Simulation summary

Q: What does DFT (r2SCAN) give for Hf on In's site in zinc-blende InAs in F-43m (charge +1) (remark: the host's gap nearly or wholly closes in this functional)?
A: The Hf–As bond-stretching stiffness for each of the 4 As atoms closest to Hf is 7.4 eV/Å².